Calculated properties

Calculations on the (010) O$_{3}$PdSr$_{2}$ surface (Immm, orthorhombic) (8.0 Å thick film) with DFT-PBEsol yield an ionization potential (IP) of 3.3 eV. Calculations on a (010) film of Hf2ZrIn3 (about 13 Å thick ({110} on the underlying tetragonal axes), with Ga for the outermost In) with DFT-HSE06 yield a theoretical energy gap of 0.0 eV. With DFT-PBEsol, we obtain for Ag$_{2}$Pd$_{6}$Pt (C2/m, monoclinic) a cell volume per atom of 15 Å³/atom. With DFT-HSE06, we obtain for the (110) Al$_{2}$MoRh$_{3}$ surface (P4/mmm, tetragonal) (4.0 Å thick film) (remark: doubtful: it includes the strain energy of another functional's geometry) a surface energy per unit area of 2.4 J/m^2. Calculations on Br$_{2}$Cl$_{2}$CsF$_{2}$KSi (F222, orthorhombic) with DFT-PBEsol (remark: doubtful) yield a harmonic average of the effective mass of holes over crystal directions of 1.299 m_e. Calculations on NbPdSi (Pnma, orthorhombic) with r2SCAN+rVV10 yield an average DOS within approximately ±0.4 eV of the Fermi level of 0.526 states/eV per atom. With SG4, we obtain for Se substituting for C in hexagonal CW (P$\bar{6}$m2, hexagonal) (sublattice concentration 1/18) (remark: doubtful: it includes the strain energy of another functional's geometry) a substitution energy E$_{sub}$ of 3.2 eV. With r2SCAN+SOC, we obtain for a 2D form of Mo$_{3}$S$_{4}$Se$_{4}$Ta (Pm, monoclinic) (2 layers thick) an average DOS within approximately ±0.2 eV of the Fermi level of 0.265 states/eV per atom. With DFT-HSE06, we obtain for CdHfMgZn (Pmmm, orthorhombic) (remark: doubtful: it includes the strain energy of another functional's geometry) a mixing energy relative to MgHfZn$_{2}$ and MgHfCd$_{2}$ in the P4/mmm structure of 25.07 meV/atom. Calculations on the (010) surface of Cd2SeTe (Pmc21) (7.7 Å film) with DFT-HSE06 yield a surface energy per unit area of 0.2 J/m^2. With DFT-PBEsol, we obtain for Ba$_{2}$GaSe (P2$_{1}$/m, monoclinic) a cell volume per atom of 36 Å³/atom. Calculations on Br$_{5}$Cs$_{2}$Ni (I4mm, tetragonal) with HISS (remark: doubtful) yield a harmonic average of the effective mass of holes over crystal directions of 1.333 m_e. With HISS, we obtain for GaN$_{6}$Sc$_{3}$Y$_{2}$ (C2/m, monoclinic) a theoretical energy gap of 1.9 eV. With PET-OMat-S (machine-learned potential), we obtain for a neutral vacancy on the Sr sublattice (9-fold site) in Au$_{2}$GaSr$_{5}$ (Fmmm, orthorhombic) (32-atom cell, μ$_{i}$ = μ$_{i}$(pure element)) an E$_{form}$ of 1.2 eV. Calculations on GeSb$_{2}$Sc$_{2}$SnTe$_{8}$ (Pm, monoclinic) with r2SCAN+rVV10 yield a harmonic average of the effective mass of holes over crystal directions of 0.307 m_e and a mixing energy relative to ScSnSbTe$_{4}$ and ScGeSbTe$_{4}$ in the R3m structure of 2.700 meV/atom. With r2SCAN+SOC, we obtain for Ge substituting for C in B$_{2}$CNi$_{2}$Yb (I4/mmm, tetragonal) (sublattice concentration 1/5) an average DOS within approximately ±0.4 eV of the Fermi level of 1.558 states/eV per atom.